With PBEsol, we obtain for coesite (silicon(IV) oxide) (+2.4% biaxial (100) strain at constant perpendicular cell length) an energy relative to the unstrained cell of 9.186 meV/atom and a mean in-plane stress, positive in tension of 5.347 GPa.